Simulation summary

1. rubidium potassium thallium iodide (RbK2Tl3I6) (space group C2/m): TPSS (remark: doubtful) m_h* (harmonic average over directions) 1.434 m_e
2. Zr3SSe4Te (space group P3m1), P dopant on a S site, on 1 of 4 sublattice sites: rVV10 substitution energy E_sub 1.88 eV